DFT results

rev-vdW-DF2 run on Al(CH₃)₃F(ads) → Al(CH₃)₂F(ads) + CH₃(ads) on mixed-terminated (Al/Ru) RuAl(110) finished: Al-C distance in the transition state (breaking bond) = 2.77 Å, magnitude of the transition state's imaginary frequency (rigid slab) = 61 cm-1, net Bader charge on the adsorbate in the transition state = -0.53 e, zero-point correction to the forward barrier = 0.00 eV
ωB97X-D3(BJ) run on gas-phase protolysis SiH(N(CH3)2)(OCH3)2 + CH3OH → Si(N(CH3)2)(OCH3)3 + H2 finished: reaction entropy at 298 K and 1 bar = -50.4 J/(mol K), zero-point contribution to the reaction enthalpy = -17.6 kJ/mol
HSE run on ZrSiO4 (I41/amd), vacancy of Si, charge 0, spin 1, about C1 symmetry, nucleus: O with 2 Zr at 1.97 Å, 2.44 Å from the atom with the most spin (remark: a lower, rearranged state exists; the state is in doubt) finished: net p spin on the atom (in its PAW sphere) = 0.033 electrons
rev-vdW-DF2 run on H* on I-precovered, Si-terminated tetragonal MoSi₂(112) (5.6 I/nm²), surface cell area 1.24 nm² (remark: this method missed its lab check on clean surfaces; the surface itself rearranges; the search may have missed a lower arrangement of the layer) finished: formation energy (against H2(g)) = -0.20 eV, change in adsorption energy from the clean surface (positive if weaker) = 0.33 eV